Crystal; System; Method; Result
[Cu(NH3)3(OH)]⁺ cation in water; square planar, doublet; B3LYP-D4/C-PCM with no outer waters; "Cu–N(NH3) distance 2.046 Å; d(Cu–OH) 1.917 Å"
aqueous [Cu(NH3)2]⁺; linear, singlet; B3LYP-D4/C-PCM with no outer waters; Cu–N(NH3) distance 1.919 Å